{"formula": "Ba3Bi2RuO9", "sg": "#165", "xc": "r²SCAN", "occupation n_4d per Ru atom": 5.6, "mean energy of the filled ruthenium 4d states measured from the Fermi level [eV]": -4.35, "occupation n_2p per O atom": 5.1, "mean energy of the filled oxygen 2p states measured from the Fermi level [eV]": -3.03}
{"formula": "CuMnIn2Se4", "sg": "#121", "xc": "r2SCAN+rVV10", "occupation n_3d per Cu atom": 9.8, "mean energy of the filled copper 3d states measured from the Fermi level [eV]": -2.89, "occupation n_3d per Mn atom": 5.4, "mean energy of the filled manganese 3d states measured from the Fermi level [eV]": -4.19, "occupation n_5s per In atom": 1.2, "mean energy of the filled indium 5s states measured from the Fermi level [eV]": -6.48}